Calculated properties

According to DFT (PBEsol), CGe2PbSi3Sn [Pm] (remark: doubtful: the cell and its end members may not have kept one structure) has an energy of mixing from SnPbGe3Si3 and SnPbC3Si3 in the Pm structure of 69.24 meV/atom.